First-principles data

| formula | case | functional | distance from Li to As (the 4 nearest As) [Å] | stretching force constant between Li and As (the 4 nearest As) [eV/Å²] |
|---|---|---|---|---|
| zinc-blende aluminum arsenide | Li-for-Al substitution (LiAl), charge state -2 | HSE | 2.45 | 2.9 |